Computed values

* dissociation of gaseous B2(OH)4 into two B(OH)2 fragments, parent molecule: tetrahydroxydiboron: r2SCAN-D4//ωB97X-D3(BJ) (remark: not checked against measurements) 0 K bond dissociation energy 4.02 eV
* Cl atom loss from gaseous ZrCl2(NH2)2 to form ZrCl(NH2)2: B2GP-PLYP-D3(BJ)//ωB97X-D3(BJ) (remark: not checked against measurements) 0 K bond dissociation energy 5.13 eV
* O atom loss from gaseous CrO2F to form CrOF: PBE0-D3(BJ)//ωB97X-D3(BJ) (remark: not checked against measurements) 0 K bond dissociation energy 4.25 eV
* I atom loss from gaseous SnCl2I2 to form SnCl2I: ωB97M-V//ωB97X-D3(BJ) (remark: not checked against measurements) 0 K bond dissociation energy 2.28 eV
* gas-phase dissociation AlMe(nBu) → Al(nBu) + CH3: CCSD(T)//ωB97X-D3(BJ) (remark: not checked against measurements) 0 K bond dissociation energy 1.87 eV
* CHF2 + CN dissociation channel of the isolated CHF2CN molecule, parent molecule: difluoroacetonitrile: ωB97M-V//ωB97X-D3(BJ) (remark: not checked against measurements) 0 K bond dissociation energy 5.07 eV
* F atom loss from gaseous CF2 to form CF: r2SCAN-D4//ωB97X-D3(BJ) (remark: not checked against measurements) 0 K bond dissociation energy 5.28 eV
* SeCl + NCO dissociation channel of the isolated SeCl(NCO) molecule: ωB97M-V//ωB97X-D3(BJ) (remark: not checked against measurements) 0 K bond dissociation energy 2.43 eV
* gas-phase dissociation Zr(SMe)4 → Zr(SMe)3 + SMe: r2SCAN-D4//ωB97X-D3(BJ) (remark: not checked against measurements) 0 K bond dissociation energy 3.57 eV
* gas-phase dissociation GeH(OMe)2 → GeH(OMe) + OCH3: r2SCAN-D4//ωB97X-D3(BJ) (remark: not checked against measurements) 0 K bond dissociation energy 2.16 eV
* the gas-phase dissociation InCl2(OH) → InCl(OH) + Cl: ωB97M-V//ωB97X-D3(BJ) (remark: not checked against measurements) 0 K bond dissociation energy 3.74 eV
* F atom loss from gaseous TiF2(OH) to form TiF(OH): r2SCAN-D4//ωB97X-D3(BJ) (remark: not checked against measurements) 0 K bond dissociation energy 6.47 eV
* gas-phase dissociation CoCl2(OMe2) → CoCl(OMe2) + Cl: B2GP-PLYP-D3(BJ)//ωB97X-D3(BJ) (remark: not checked against measurements; spin-contaminated) 0 K bond dissociation energy 3.66 eV
* S + I dissociation channel of the isolated SI molecule: r2SCAN-D4//ωB97X-D3(BJ) (remark: not checked against measurements) 0 K bond dissociation energy 2.37 eV
* H atom loss from gaseous FeH(CO)2 to form Fe(CO)2: CCSD(T)//ωB97X-D3(BJ) (remark: not checked against measurements; a ground state's spin is unsure; spin-contaminated) 0 K bond dissociation energy 2.22 eV
* the gas-phase dissociation HfH2F2 → HfH2F + F: CCSD(T)//ωB97X-D3(BJ) (remark: not checked against measurements; a structure keeps a stray imaginary mode) 0 K bond dissociation energy 7.28 eV
* SiH(OH) + OH dissociation channel of the isolated SiH(OH)2 molecule: CCSD(T)//ωB97X-D3(BJ) (remark: not checked against measurements) 0 K bond dissociation energy 3.92 eV
* gas-phase dissociation Co(acac) → Co + acac, acac: acetylacetonato: PBE0-D3(BJ)//ωB97X-D3(BJ) (remark: not checked against measurements) 0 K bond dissociation energy 3.66 eV
* Cl atom loss from gaseous AlF2Cl to form AlF2: PBE0-D3(BJ)//ωB97X-D3(BJ) (remark: not checked against measurements) 0 K bond dissociation energy 4.84 eV
* H atom loss from gaseous GeHF to form GeF: ωB97M-V//ωB97X-D3(BJ) (remark: not checked against measurements) 0 K bond dissociation energy 2.81 eV
* gas-phase dissociation SiMe2(SH) → SiMe2 + SH: r2SCAN-D4//ωB97X-D3(BJ) (remark: not checked against measurements) 0 K bond dissociation energy 3.13 eV
* gas-phase dissociation InCpCl2 → InCpCl + Cl: PBE0-D3(BJ)//ωB97X-D3(BJ) (remark: not checked against measurements) 0 K bond dissociation energy 3.59 eV
* Zn + Cl dissociation channel of the isolated ZnCl molecule: r2SCAN-D4//ωB97X-D3(BJ) (remark: not checked against measurements) 0 K bond dissociation energy 2.35 eV
* Cl atom loss from gaseous CF2ClCF2Cl to form CF2ClCF2, parent molecule: 1,2-dichlorotetrafluoroethane: PBE0-D3(BJ)//ωB97X-D3(BJ) (remark: not checked against measurements) 0 K bond dissociation energy 3.46 eV